Computed values

When the aqueous conversion of [ZnI(H2O)5]⁺ (octahedral, singlet) to [ZnI(H2O)3]⁺ (tetrahedral, singlet) (water in the balanced reaction taken as liquid) is calculated with PBE0-D3(BJ)/SMD//B3LYP-D4 with no outer waters (remark: not checked against measurements), the standard Gibbs energy change (ΔG°, 25 °C) is -5.3 kJ mol⁻¹.
We ran ωB97M-V/SMD//B3LYP-D4 with 12 explicit outer waters and a learned potential's vibrations on the aqueous conversion of [Cu(C6H5O2)(H2O)3]⁺ (square pyramidal, doublet, ligand bound by 1 phenolic O and 1 phenolic OH, protonated at coordinated phenolic O) to [Cu(C6H5O2)(H2O)4]⁺ (square pyramidal, doublet, ligand bound by 1 phenolic O, protonated at phenolic O) (balanced by liquid water; ligand, in any protonation state: catecholate) (remark: not checked against measurements; unsure by about 10 kJ/mol; a structure keeps a stray imaginary mode) and found that its standard Gibbs energy change (ΔG°, 25 °C) is 25.0 kJ mol⁻¹.
When the aqueous conversion of [CeF3(H2O)5]⁺ (dodecahedral, singlet) to [CeF3(H2O)6]⁺ (tricapped trigonal prismatic, singlet) (water in the balanced reaction taken as liquid) is calculated with r2SCAN-D4/SMD//B3LYP-D4 with no outer waters (remark: not checked against measurements), the standard Gibbs energy change (ΔG°, 25 °C) is 13.1 kJ mol⁻¹.
When the aqueous conversion of [CeF4(H2O)4] (dodecahedral, singlet) to [CeF4(H2O)2] (octahedral, singlet) (water in the balanced reaction taken as liquid) is calculated with ωB97M-V/SMD//B3LYP-D4 with 12 explicit outer waters and a learned potential's vibrations (remark: not checked against measurements; unsure by about 10 kJ/mol), the standard Gibbs energy change (ΔG°, 25 °C) is 36.0 kJ mol⁻¹.